First-principles data

compound	system	theory	remark	result
a Si dangling bond (backed by three C) with added H near the interface of SiO2 on 4H-SiC(11-20)	0.8 Å into the 4H-SiC from interface 2	DFT-r2SCAN	one site in one model; a lower structure may be missing; the same calculation in HSE06 missed its lab check	binding energy (positive if bound) relative to interstitial H 6.8 Å into the 4H-SiC (Fermi level at the VBM of 4H-SiC) 1.15 eV; binding energy (positive if bound) relative to interstitial H 6.8 Å into the 4H-SiC (Fermi level at mid-gap of 4H-SiC) 3.69 eV; binding energy (positive if bound) relative to interstitial H 6.8 Å into the 4H-SiC (Fermi level at the CBM of 4H-SiC) 2.55 eV
gas-phase dissociative ionization e⁻ + MoCp(CO)(NO) → MoCp(CO) + NO⁺ + 2 e⁻	-	ωB97M-V//ωB97X-D3(BJ)	not checked against measurements; far from the other functionals; a ground state's spin is unsure	thermochemical threshold energy at 0 K 12.34 eV